DFT results

| crystal | symmetry | functional | net magnetic moment [μB per atom] |
|---|---|---|---|
| rhombohedral CaCoO₂ | R3̄m, rhombohedral | r2SCAN meta-GGA | 0.0 |